## wurtzite GaN (P6$_{3}$mc, No. 186), complex of Fe substituting for Ga and a N-site vacancy, charge +3, spin 5/2, about C3v symmetry, nucleus: N with 4 Ga at 1.99 to 2.08 Å and 1 Fe at 2.33 Å, 2.33 Å from the atom with the most spin
HSE results
isotropic ¹⁴N hfcc: 5.27 MHz
dipolar hyperfine coupling T of ¹⁴N (A∥ = A$_{iso}$ + 2T): 1.11 MHz
¹⁴N NQCC: 0.88 MHz
η$_{EFG}$: 0.00
integrated spin magnetization in the atom's Voronoi volume: 0.119 electrons
integrated s spin density inside the atomic PAW sphere: 0.010 electrons

## wurtzite AlN (P6$_{3}$mc, No. 186), N-site vacancy, charge 0, spin 1/2, about Cs symmetry, nucleus: N with 4 Al at 1.88 to 1.89 Å, 3.74 Å from the atom with the most spin, mean of 2 alike
PBEsol on HSE06 geometries results
isotropic ¹⁴N hfcc: 11.8 MHz
dipolar hyperfine coupling T of ¹⁴N (A∥ = A$_{iso}$ + 2T): 1.41 MHz
¹⁴N NQCC: -0.17 MHz
integrated spin magnetization in the atom's Voronoi volume: 0.032 electrons

## β-Si$_{3}$N$_{4}$, complex of C substituting for N and C substituting for Si, charge 0, spin 1/2, on the N site with 3 Si at a mean 1.73 Å, about Cs symmetry, nucleus: N with 3 Si at 1.73 to 1.74 Å, 2.85 Å from the atom with the most spin, mean of 2 alike
DD-PBE0 on HSE06 geometries results
isotropic ¹⁴N hfcc: 5.94 MHz
dipolar hyperfine coupling T of ¹⁴N (A∥ = A$_{iso}$ + 2T): 2.95 MHz
¹⁴N NQCC: -2.00 MHz
integrated spin magnetization in the atom's Voronoi volume: 0.052 electrons

## Si2N2O (Cmc21), Al on Si's site next to interstitial H, charge +1, spin 1/2, about C1 symmetry, nucleus: N with 3 Si at 1.72 to 1.76 Å, 2.76 Å from the atom with the most spin
r2SCAN on HSE06 geometries results
remark: in a test radical the isotropic part was over 25% off the all-electron value
isotropic ¹⁴N hfcc: 5.49 MHz
dipolar hyperfine coupling T of ¹⁴N (A∥ = A$_{iso}$ + 2T): 3.08 MHz